DFT results

1. SmCuP2 (I4/mmm): r2SCAN bulk modulus 109 GPa